Calculated properties

## NbZr2CN2 [Imm2, no. 44]
TM results
D(E) averaged from about 0.2 eV below to about 0.2 eV above EF: 0.331 states/eV per atom

## Mg2SeTe [R-3m, no. 166]
SOGGA11 results
lowest Γ-point phonon frequency excluding acoustic modes (imaginary reported as negative): 88.64 cm-1
direction-averaged optical dielectric constant: 7.263
mean long-wavelength refractive index: 2.695

## CdSiS3 [R-3, no. 148]
HSE06+D3 results
cell volume per atom: 18.6 Å³ per atom

## gallium aluminum nitride (Ga6AlN7) [I-4m2, no. 119]
TM results
theoretical band gap Eg: 2.01 eV

## ICl [P21/c]
BEEF-vdW results
remark: doubtful: it relaxed to a cell whose proportions differ from the given one's by over 8%
theoretical band gap Eg: 1.77 eV

## Ba-Sr-Ag compound BaSrAg [I4mm, no. 107]
r²SCAN+rVV10 results
remark: doubtful
mean Fermi velocity ⟨vF⟩: 3.755 10⁵ m/s

## Al-In compound Al2In [Pmmn, no. 59]
PBEsol results
lowest Γ-point phonon frequency excluding acoustic modes (imaginary reported as negative): 32.10 cm-1
total EPC strength λ: 0.822
mean free path of electrons at 300 K: 8.210 nm

## Y-Zr-Al compound YZrAl [P4/nmm, no. 129]
WC results
theoretical band gap Eg: 0.00 eV

## HfGe4SiN8 [R3m, no. 160]
evGW@r²SCAN results
theoretical direct band gap: 2.654 eV

## Cu-In-Sn compound CuInSn [F-43m, no. 216]
PET-OMAD-S (machine-learned potential) results
Hill shear modulus: 18.57 GPa
isotropic Young's modulus in the Voigt–Reuss–Hill (VRH) scheme: 50.86 GPa
C11: 98.49 GPa
C12: 48.37 GPa
C44: 15.16 GPa
polycrystalline Poisson's ratio ν (Hill average): 0.370

## Sc2Se2Te [Immm], +1.5% biaxial strain in the (100) plane
PBEsol on HSE06 bands with spin–orbit coupling results
μn (directional avg., T = 300 K): 51.41 cm2/V·s
average in-plane electron mobility at 300 K (strain plane): 56.75 cm2/V·s
cross-plane electron mobility (normal to the strained plane, 300 K): 40.73 cm2/V·s
orientation-averaged mobility of holes at 300 K: 187.1 cm2/V·s
hole mobility at 300 K averaged over directions in the strained plane: 128.5 cm2/V·s
hole mobility μ⊥ at 300 K (perpendicular to the strain plane): 304.3 cm2/V·s

## Cd-Ir compound CdIr3 [Imm2, no. 44]
r²SCAN results
a: 2.771 Å
b: 9.022 Å
cell length c: 4.856 Å
density ρ: 18.85 g/cm3
avg. NN distance rNN: 2.719 Å
average distance between Cd and its 12 nearest neighbours: 2.789 Å